Computed values

[r2SCAN] PdCrO₄ (No. 74): site magnetic moment (max.) = 1.10 μB, magnetic polarization J = 0.00 T, magnetic energy difference ΔE = E_other − EFM (lowest-energy other order) = -53.8 meV per magnetic atom
[r2SCAN] Li4CaPb2 (R-3m), no spin: ρ = 5.38 g/cm³, cohesive energy Ec = 2.43 eV atom⁻¹, density of states at the Fermi level = 0.21 per eV per atom
[r2SCAN] LiSn₂As₂ (No. 166): ρ = 5.47 g/cm³, decomposition energy (negative if stable) = -22 meV per atom, cohesive energy Ec = 3.06 eV atom⁻¹, density of states at the Fermi level = 0.24 per eV per atom
[r²SCAN+U] NaNi₂AlO₄ (No. 65): ρ = 5.23 g/cm³
[r2SCAN] strontium diazide (Sr(N₃)₂) (No. 11): atomic volume = 14.3 Å^3/atom
[r2SCAN] ThTi₂Ge₂C (No. 123): formation energy from the elements = -0.85 eV atom⁻¹
[r2SCAN] NiSnSbAs (No. 2): formation energy from the elements = -0.15 eV atom⁻¹
[r2SCAN] NaCu4Te3 (R3m): computed bandgap = 0.00 eV